First-principles data

Task: estimate the r2SCAN result for SrMgAg₅ (space group I4̄m2, #119) (+1.5% axial strain along [001] at fixed cross-section) (remark: without LO-TO splitting).
Answer: maximum zone-center phonon frequency (no LO-TO splitting) 241 cm^-1

Task: estimate the SevenNet-0+D3(BJ) (machine-learned potential) result for TlRbHgTe (space group F4̄3m, #216).
Answer: heat of formation -0.46 eV atom⁻¹

Q: What does SG4 give for MgHgS₂ (space group C2/m, #12)?
A: The lowest zone-center optical phonon frequency (negative if imaginary) is 21.78 cm^-1, the relative permittivity ε_r (electronic contribution, averaged over directions) is 6.874 and the long-wavelength refractive index n_∞ averaged over polarisation directions is 2.622.

Task: estimate the r²SCAN+SOC result for LaScN2 (space group P3m1).
Answer: heat of formation -1.66 eV atom⁻¹